Computed values

[PBEsol on rescaled r2SCAN geometries] AlRu (space group Pm-3m), one Br atom captured by the Ru monovacancy, Br with 8 Al and 6 Ru neighbors (remark: not checked against measurements; the small cell strains the interstitial, raising its energy): binding energy of interstitial bromine to the vacancy excluding ZPE (positive for attraction) = 5.26 eV, trapping energy of interstitial bromine at the vacancy (positive if trapping is favourable, including r2SCAN zero-point energy) = 5.30 eV